First-principles data

With r²SCAN+rVV10, we obtain for the band of the N-C stretch of CH3 bonded to N (mixed with the C-C stretch of CH3 bonded to C; 3 modes per cell) at the reacting site after the step Si-H* + Hf(NEtMe)4 → Si-Hf(NEtMe)3* + HNEtMe on (111) face of silicon with one hydrogen atom chemisorbed on each outermost atom (computational cell 1.2 nm² in area) (remark: the product may have lower forms) an avg. bond length (stretching bonds) of 1.454 Å, a Cartesian IFC between the bonded atoms in the bond direction of 19.5 eV/Å² and a share of the assigned vibration in the band of 30 %.